DFT results

Crystal & Space group & Case & Theory & Remark & Result \\
\hline
amorphous Si3N4 with 4.3 F and 4.3 NH per nm² & - & surface Si atom (bonded to 4 N, and to N of the adsorbate; 1.4 Å below the adsorbate-free surface's top heavy atom) beside intact adsorbed Hf(NMe2)4, coverage 0.86 per nm² & PBEsol ΔSCF on r2SCAN+rVV10 geometries & its lab check passed, but had no case like this; one small patch, and a learned potential made the glass; the surface is metastable, as it has a lower form & core-level Si 2p3/2 binding energy (from the vacuum level of the adsorbate-free surface, calibrated to one measured line) 106.94 eV; core-level Si 2p3/2 binding-energy shift (relative to the substrate's own line) 0.08 eV \\
Hf1 O4 Zr1 & Pc & (V_O + Ga_Hf) complex, on the O site with 2 Hf + 1 Zr neighbours at a mean 2.11 Å, net spin 1 μB at charge -2 and 0 μB at charge -3 & r2SCAN + one-dimensional multiphonon theory with HSE06 coupling & it has rearranged away from the named sites; such values missed their lab check badly, and real capture can be far faster & direct multiphonon capture cross-section at 300 K (electron capture at charge -2) 1.7e-21 cm² \\
cubic GaAs & - & (S_As + Ga_As) complex, charge 0, spin 1/2, about C1 symmetry, nucleus: Ga with 3 As at 2.44 to 2.48 Å and 1 Ga at 2.52 Å, 2.52 Å from the atom with the most spin & HSE06 & sensitive to the k-mesh & net spin on the atom (in its Voronoi cell) 0.208 electrons; net s spin on the atom (in its PAW sphere) 0.033 electrons; net p spin on the atom (in its PAW sphere) 0.153 electrons; net d spin on the atom (in its PAW sphere) 0.011 electrons \\
monoclinic HfO2 & P21/c & (W_Hf + Si_Hf) complex, net spin 1 μB at charge -1 and 2 μB at charge -2, in a metastable form at charge -2 & HISS & may be a broken-symmetry spin state; such barriers missed their lab check, and real ones can be far lower & classical capture barrier from the configuration-coordinate curves (electron capture at charge -1) 0.05 eV; Marcus capture barrier (electron capture at charge -1) 0.05 eV \\
In on Al's site near the interface of Al2O3 on As-terminated In0.5Ga0.5As(001) & - & 0.2 Å into the amorphous Al2O3 from interface 1, the upper As-terminated (001) face of In0.5Ga0.5As against Al2O3, at a site bonded to 1 As + 4 O & HSE06 & one site in one model; one charge is only metastable; the glass itself may hold the carrier; includes a wider rearrangement of the stack; not converged with the cell's size; this method missed its lab check; includes rebonding & vertical level above valence band of In0.5Ga0.5As (charge -1 to -2) 1.01 eV; relaxation energy after the vertical transition (charge -1 to -2) 0.40 eV; mass-weighted displacement ΔQ between the charge states (-1/-2) 6.8 amu^½ Å \\
vapor-phase Cr(CO)4(PH3) splitting into neutral Cr(CO)3(PH3) and CO fragments & - & - & B2GP-PLYP-D3(BJ)//ωB97X-D3(BJ) & not checked against measurements & bond dissociation energy at 0 K 1.90 eV \\
bare θ-TaN(0001), ending in Ta & - & ordered monolayer of the phosphonic acid C18H39O3P (R-PO(OH)2 → RPO3H* + ½ H2, R = octadecyl), 3.84 molecules per nm², 2 per cell & optB88-vdW on rev-vdW-DF2 geometries & not checked against measurements; the uncoated surface has a lower, rebuilt form; a head's P has sunk onto the metal, so it's no plain phosphonate; a packing that reacted further is lower, so the layer may not last; a proton has passed between the heads, so the equation gives their average form & reaction energy per molecule (from the uncoated surface and the gas, negative if favourable) -5.47 eV \\
zinc-blende InP & F-43m & Be_In defect, in its lowest form at each charge & HSE06 & - & change in formation energy at a hydrostatic volume change of -1.5% (charge -1, Fermi level at the valence band top) -171 meV; change in formation energy at a hydrostatic volume change of +1.5% (charge -1, Fermi level at the valence band top) 161 meV; change in formation energy at -2% biaxial strain in the (001) plane (charge -1, Fermi level at the valence band top) -284 meV; change in formation energy at +2% biaxial strain in the (001) plane (charge -1, Fermi level at the valence band top) 74 meV; change in formation energy at -1% strain under uniaxial stress along [110] (charge -1, Fermi level at the valence band top) -103 meV; change in formation energy at +1% strain under uniaxial stress along [110] (charge -1, Fermi level at the valence band top) 18 meV \\
one S atom on free-standing graphene with a six-carbon vacancy (one hexagon) functionalized with 6 F atoms, one per rim carbon & - & - & RPBE-D3(0) on r2SCAN+rVV10 geometries & r2SCAN+rVV10 missed the one such barrier measured; the atom probably desorbs more easily than it passes; partly strain, at r2SCAN+rVV10's lattice constant & barrier to pass through the sheet from where it lands 1.76 eV \\
wurtzite AlN & P63mc & Li on Al's site next to Sc on Al's site, charge -1, spin 1/2, about Cs symmetry, nucleus: N with 3 Al at 1.82 to 1.85 Å and 1 Li at 1.95 Å, 3.21 Å from the atom with the most spin, mean of 2 alike & r2SCAN on HSE06 geometries & the sign means little, as η is near 1 & quadrupole coupling eQVzz/h of ¹⁴N 0.56 MHz \\
SiIN(CH3)2* → SiN(CH3)2* + I* on the Mo/Si-terminated (110) surface of tetragonal MoSi2 & - & - & harmonic transition-state theory on rev-vdW-DF2 & this method missed its lab check on barriers; an adsorbate has partly split; the saddle has no imaginary mode on a rigid slab & log10 of the forward rate constant in s⁻¹ (200 °C) 12.8; log10 of the forward rate constant in s⁻¹ (300 °C) 13.0; log10 of the forward rate constant in s⁻¹ (400 °C) 13.1 \\
HfO2:Gd (Pca2₁, 12.5% cation-site substitution, 3.12% of O sites vacant for charge balance) & - & (001) film at -2% biaxial strain, one quasi-random Hf28Gd4O62 cell, uniform polarization reversal with oxygen crossing the cation planes, through Pbcm & r2SCAN & not checked against measurements & switching barrier 192.7 meV per formula unit; energy of the reversed state relative to the start, with the dopants left in place 27.5 meV per formula unit; spontaneous polarization (half the charge switched along c) 70.5 μC/cm² \\
In-Ga-Zn oxide (amorphous, 5:1:6 metal atomic ratio) & - & O atom (bonded to 3 In and 1 Zn; 2.61 Å from the defect) at an O vacancy with one H 2.5 Å away (charge -1; as H on metal; the missing O was bonded to 2 In and 2 Zn; the metals nearest to the vacant site are In at 1.6 Å, In at 1.9 Å, In at 2.5 Å, Zn at 2.5 Å and Zn at 2.8 Å) & HSE06 on r2SCAN geometries & such values missed their lab check; a learned potential made the glass; it may ionize in a larger cell; metals trap two of the electrons, and in HSE06 such forms are almost never as stable as charge +1; includes a lasting rearrangement of the glass & quadrupole coupling C_Q of ¹⁷O 2.93 MHz \\
In-Ga-Zn oxide (amorphous, 1:3:6 metal atomic ratio) & - & H atom (of a hydroxyl; nearest O at 0.976 and 1.94 Å; its O has Ga at 1.96 Å (which has 5 O), Zn at 2.00 Å (4 O)) at interstitial H (charge +1; as a hydroxyl; nearest metals Ga at 2.4 Å, Zn at 2.6 Å, Zn at 2.6 Å, Ga at 2.8 Å and Zn at 3.1 Å) & HSE06 on r2SCAN geometries & such values missed their lab check, which had only other elements; a learned potential made the glass & quadrupole coupling C_Q of ²H 0.265 MHz; field-gradient asymmetry η 0.03 \\
diamond-cubic Ge & Fd-3m & (O_i + B_Ge) complex, at the measured lattice, charge -1, C1 but nearly Cs symmetry, local vibrational mode: the highest of 5, shared by the defect's O and B & r2SCAN & - & harmonic wavenumber 1137 cm-1; harmonic wavenumber (64-site cell, one k-point) 1152 cm-1; harmonic wavenumber (¹⁰B in place of ¹¹B at the defect's B) 1164 cm-1; harmonic wavenumber (¹⁸O in place of ¹⁶O at the defect's O) 1104 cm-1 \\
the reaction NiCl2* → NiCl* + Cl* on Al/Ni-terminated NiAl(110) precovered with 7.5 Cl per nm² & - & 0.94 nm² cell & rev-vdW-DF2 & this method missed its lab check on clean surfaces' barriers; an adsorbed state may be short-lived; the saddle has no imaginary mode on a rigid slab; the layer rearranges into a higher form than its reference, and a lower one may exist & activation barrier from the adsorbed reactant 0.34 eV \\